Formula; Space group; Theory; Remark; Result
barium lanthanum scandium oxide BaLaScO4; No. 107; DFT-PBEsol; -; E_f -3.3 eV atom⁻¹
potassium scandium zirconium oxide KScZr2O6; No. 123; DFT-PBE; doubtful; mh* (harmonic average over directions) 1.268 m₀
titanium chromium aluminum carbide Ti3Cr3Al2C4; No. 164; SevenNet-l3i5 (machine-learned potential); -; mean atomic volume 12 Å³/atom
GeHf5N8; No. 6; DFT-PBE; doubtful; mh* (harmonic average over directions) 1.630 m₀